* LiCaFeF6 in P-31c: r²SCAN largest spin moment on one atom 4.290 μB
* Bi2Sb2S3Te2Se, sheet: PBEsol hole mass (harmonic mean over directions) 0.297 m_e
* α-Ta2C in P-3m1, -2.4% (0001) biaxial strain: PBEsol (remark: doubtful) mean Fermi velocity 3.574 10⁵ m/s
* WPBr in P-6m2, at 1 GPa: r2SCAN+rVV10 volume 18.3 Å³ per atom
* orthorhombic Ca2Si in Pnma, -2% uniaxial strain along [010]: r²SCAN energy relative to the unstrained cell 2.154 meV/atom, uniaxial stress, positive in tension -1.222 GPa
* tetragonal Cs2PbSnCl6 in P4/mmm: MACE-MPA-0 (machine-learned potential) volume 36.9 Å³ per atom
* HfGeO4 in P-4m2: HSE06@PBE calculated band gap 2.34 eV
* tetragonal Cd4SSeTe2 in P-42m: PBEsol (remark: without LO-TO splitting) highest zone-center phonon frequency 243 cm⁻¹